Simulation summary

1. Cu(100) with 1.0 Cl per nm² on its terrace, etch step *Cu + *Cl → CuCl(g) (the Cu is an adatom, and takes Cl from the terrace), 1.01 nm² cell: RPBE//r²SCAN+rVV10 (remark: not checked against measurements) reaction energy including product desorption 1.91 eV, reaction energy with the products still adsorbed -0.01 eV, reaction energy of the product desorption step 1.92 eV
2. bare Mo(110) surface, reaction MoO2Cl2 → MoO2Cl2* (between the inhibitors) at a full inhibitor layer of ethanethiol (bound by EtSH → C2H5S* + ½ H2; 5.9 per nm²), less one molecule per cell,, slab cell with a surface area of 1.54 nm²: rev-vdW-DF2//r²SCAN+rVV10 (remark: not checked against measurements) E(adsorbed products) − E(separated reactants) -3.26 eV
3. RuCl(CO)(ads) → Ru(CO)(ads) + Cl(ads) on Al-terminated RuAl(100): rev-vdW-DF2 (remark: this method puts whole depositions too far uphill) Δ_rE for separately adsorbed species -0.13 eV
4. amorphous TiO₂ with 4.1×10¹⁴ OH/cm², reaction [C6H5N]H* + Ru(EtCp)2 → [C6H5N]Ru(EtCp)* + EtCpH (Ru(EtCp)2 = bis(ethylcyclopentadienyl)ruthenium) at a full inhibitor layer of aniline (bound by aniline + OH* → C6H6N* + H2O; 2.7 per nm²), less one molecule per cell,, slab cell with a surface area of 1.46 nm²: optB88-vdW//r²SCAN+rVV10 (remark: not checked against measurements; one patch of a glass that a learned potential made; the separated products may be too high) ΔE, separated reactants → separated products 0.66 eV
5. surface reaction NH₃_ads → NH₂_ads + H_ads on HfN(100), Hf/N termination: RPBE//rev-vdW-DF2 (remark: not checked against measurements; the program warned about an electronic state) Δ_rE for separately adsorbed species -0.46 eV
6. CH₂NH₂(ads) → CHNH₂(ads) + H(ads) on Al-terminated Al₃Ta(110): optB88-vdW//rev-vdW-DF2 (remark: not checked against measurements) Δ_rE for separately adsorbed species 1.07 eV
7. the reaction SiH* → H* + Si* on Si-terminated TiSi(210) (axes b < c < a): optB88-vdW//rev-vdW-DF2 (remark: not checked against measurements) Δ_rE for separately adsorbed species -0.01 eV
8. SiHN(C(CH₃)(NCH₃))(CH₃)(a) fragmentation to SiN(C(CH₃)(NCH₃))(CH₃)(a) + H(a) on (111)-oriented NiSi₂ with a terminating layer of Si: RPBE//rev-vdW-DF2 (remark: not checked against measurements) Δ_rE for separately adsorbed species -0.19 eV
9. reaction RuO* → Ru* + O* on Ru/Si-terminated CsCl-type RuSi(110): r²SCAN+rVV10//rev-vdW-DF2 (remark: this method puts whole depositions too far uphill) Δ_rE for separately adsorbed species -0.58 eV
10. bare Ru(0001), reaction Ru(tmm)(CO)3 → C7H5O3Ru* + H* (by C-H scission; Ru(tmm)(CO)3 = tricarbonyl(trimethylenemethane)ruthenium) at a full inhibitor layer of ethanethiol (bound by EtSH → C2H5S* + ½ H2; 6.3 per nm²), less one molecule per cell,, 1.57 nm² cell: rev-vdW-DF2//r²SCAN+rVV10 (remark: not checked against measurements; the inhibitors move aside, over an unknown barrier) E(adsorbed products) − E(separated reactants) 0.74 eV
11. bare Co(0001) surface, reaction Ti(NMe2)4 → Ti(NMe2)3* + NMe2* (Ti(NMe2)4 = tetrakis(dimethylamido)titanium), slab cell with a surface area of 0.84 nm²: RPBE//r²SCAN+rVV10 (remark: not checked against measurements) E(adsorbed products) − E(separated reactants) 1.33 eV
12. otherwise uncovered germanium (001) surface with 2×1 periodicity, reaction GeH3* → GeH2* + H* (decomposition of an adsorbed fragment; the group's H moves to a surface Ge atom that is bonded to its site, and its Ge atom bonds to a surface Ge atom that is bonded to its site) at neighbouring atoms of two dimers in one row (Ge-GeH3 and Ge-H), lateral cell area of 2.56 nm²: r²SCAN+rVV10 (remark: not checked against measurements; a state with two lone dangling bonds may have a lower, spin-polarized form) Δ_rE -0.07 eV
13. surface reaction SiClF₂_ads → SiF₂_ads + Cl_ads on CoSi(100), Co/Si termination: r²SCAN+rVV10//rev-vdW-DF2 (remark: not checked against measurements; the slab's lower magnetic state isn't used) Δ_rE for separately adsorbed species 0.20 eV
14. amorphous SiO₂ with 4.1×10¹⁴ OH/cm², reaction [C4H9O3P]H* + Mo(NtBu)2(NMe2)2 → [C4H9O3P]Mo(NtBu)2(NMe2)* + HNMe2 (Mo(NtBu)2(NMe2)2 = bis(tert-butylimido)bis(dimethylamido)molybdenum) at a full inhibitor layer of butylphosphonic acid (bound by BuPO3H2 + OH* → PC4H10O3* + H2O; 3.4 per nm²), less one molecule per cell,, slab cell with a surface area of 1.45 nm²: optB88-vdW//r²SCAN+rVV10 (remark: not checked against measurements; a chelated product may be lower; one patch of a glass that a learned potential made; the slab has a lower form) E(adsorbed products) − E(separated reactants) -2.33 eV, ΔE, separated reactants → separated products -0.90 eV
15. dissociation of adsorbed CH₂C(CH₂)NH₂ into CH₂C(CH₂)NH* and H* on Al-terminated θ-CuAl₂(001): optB88-vdW//rev-vdW-DF2 (remark: not checked against measurements; the surface itself rearranges) Δ_rE for separately adsorbed species -0.73 eV
16. AlN(0001), with NH2 on three in four of the top Al atoms and NH3 on the rest, reaction N-H* + SiMe3(NMe2) → N-SiMe3* + HNMe2 (SiMe3(NMe2) = (dimethylamino)trimethylsilane), 1.00 nm² cell: optB88-vdW//r²SCAN+rVV10 (remark: not checked against measurements; the polar slab has an unscreened field) E(adsorbed products) − E(separated reactants) 0.04 eV, ΔE, separated reactants → separated products 0.61 eV, byproduct desorption energy, E_des 0.56 eV
17. clean m-HfO₂(001), etch step *OH + *OH → *O + H2O(g) (H2O forming from OH and a neighbouring OH; once the site has reacted with 2 HBr), A = 1.06 nm² per surface cell: ωB97M-V//r²SCAN+rVV10 (remark: not checked against measurements; the initial surface may have a lower form; the surface is metastable, as it has a lower form) reaction energy including product desorption 1.93 eV
18. the reaction Ir(CH2CHCH)* → Ir* + CH2CHCH* on Ir(211): RPBE//rev-vdW-DF2 (remark: this method puts whole depositions too far uphill) Δ_rE for separately adsorbed species 0.09 eV
19. Langmuir–Hinshelwood step cyclo[C(CHC)CCHCHCH](a) + O(a) → cyclo[C(CHC)CCCHCH](a) + OH(a) over Rh(211): optB88-vdW//rev-vdW-DF2 (remark: not checked against measurements) Δ_rE for separately adsorbed species 0.03 eV
20. H-terminated Si(001)-(2×1) with one subsurface P atom directly below the reaction site, reaction GeH4(g) + H* → GeH3* + H2(g) (exchange with a surface group; the molecule's Ge atom gives one of its own H atoms to the leaving group, and takes the surface's) at a surface Si atom, lateral cell area of 2.36 nm²: RPBE//r²SCAN+rVV10 (remark: not checked against measurements; other bonds change too; the product isn't quite the equation's) energy of reaction between isolated reactants and isolated products 1.18 eV, energy of the adsorbed products relative to the separated reactants, before desorption 1.19 eV, E_des (product) 0.00 eV
21. SiH₃F(ads) → SiH₂F(ads) + H(ads) on Si-terminated Mo₃Si(110): r²SCAN+rVV10//rev-vdW-DF2 (remark: not checked against measurements) Δ_rE for separately adsorbed species 0.41 eV
22. H atom transfer from adsorbed SiH₃ to the Si-terminated (112) surface of tetragonal MoSi₂, leaving SiH₂*: optB88-vdW//rev-vdW-DF2 (remark: not checked against measurements) Δ_rE for separately adsorbed species -0.28 eV
23. surface reaction Al(CH₃)₃* + RhCl(PF₃)₂* ⟶ Al(CH₃)₃Cl* + Rh(PF₃)₂* on the Al/Rh-terminated RhAl(110) slab: rev-vdW-DF2 (remark: this method puts whole depositions too far uphill; a pose with a barely broken bond is lower) Δ_rE for separately adsorbed species -0.35 eV
24. CH₃CCH(ads) → CH₂CCH(ads) + H(ads) on Si-terminated CoSi₂(111): rev-vdW-DF2 (remark: not checked against measurements) Δ_rE for separately adsorbed species 0.61 eV
25. the reaction Al(CH3)2* → Al(CH3)* + CH3* on Al/Ni-terminated NiAl(110): rev-vdW-DF2 (remark: this method puts whole depositions too far uphill) Δ_rE for separately adsorbed species 0.25 eV
26. the reaction Ti(N(CH3)2)2* → Ti(N(CH3)2)* + N(CH3)2* on N/Ti-terminated TiN(100): rev-vdW-DF2 (remark: this method puts whole depositions too far uphill) Δ_rE for separately adsorbed species 1.71 eV
27. bare W(110) surface, reaction MoOCl4 → MoOCl3* + Cl* at a full inhibitor layer of trimethoxy(propyl)silane (bound by Si(nPr)(OMe)3 → SiC5H13O2* + CH2O* + ½ H2; 2.0 per nm²), less one molecule per cell,, slab cell with a surface area of 1.48 nm²: r²SCAN+rVV10 (remark: not checked against measurements; other bonds change too; the reference layer relaxed to a lower form) E(adsorbed products) − E(separated reactants) -7.05 eV
28. amorphous Si₃N₄ surface with 4.3 NH₂ nm⁻² and 4.3 NH nm⁻², reaction AlH3(NMe3) → AlH3* + NMe3 (AlH3(NMe3) = trihydrido(trimethylamine)aluminium), slab cell with a surface area of 1.16 nm²: rev-vdW-DF2//r²SCAN+rVV10 (remark: not checked against measurements; its edge-sharing tetrahedra may be unusually reactive; one patch of a glass that a learned potential made; the slab has a lower form) E(adsorbed products) − E(separated reactants) -0.83 eV, ΔE, separated reactants → separated products -0.31 eV, byproduct desorption energy, E_des 0.52 eV
29. hydroxylated wurtzite ZnO(0001), with 5.6 bridging OH per nm², reaction OH* + MeSO3H → O3SMe* + H2O (surface group's replacement), 1.08 nm² cell: rev-vdW-DF2//r²SCAN+rVV10 (remark: not checked against measurements; the polar slab has an unscreened field; the product isn't quite the equation's) energy of reaction between isolated reactants and isolated products -1.44 eV, energy of the adsorbed products relative to the separated reactants, before desorption -2.58 eV, E_des (product) 1.14 eV
30. GaN(0001) with θ(OH) = 0.75 and θ(H₂O) = 0.25 per top-layer Ga atom, reaction O-H* + SiMe3(NMe2) → O-SiMe3* + HNMe2 (SiMe3(NMe2) = (dimethylamino)trimethylsilane), slab cell with a surface area of 1.05 nm²: rev-vdW-DF2//r²SCAN+rVV10 (remark: not checked against measurements; the polar slab has an unscreened field; the slab has a lower form) E(adsorbed products) − E(separated reactants) -0.72 eV, ΔE, separated reactants → separated products -0.44 eV, byproduct desorption energy, E_des 0.28 eV
31. reaction SiBr3I* → SiBr3* + I* on Si-terminated ZrSi2(021) (axes c < a < b): r²SCAN+rVV10//rev-vdW-DF2 (remark: not checked against measurements) Δ_rE for separately adsorbed species -2.04 eV
32. Mo(NH)Cl₄*-to-Mo(HCl)NCl₃* conversion on Mo/N-terminated beta-Mo₂N(001): optB88-vdW//rev-vdW-DF2 (remark: this method puts whole depositions too far uphill) Δ_rE for separately adsorbed species 1.57 eV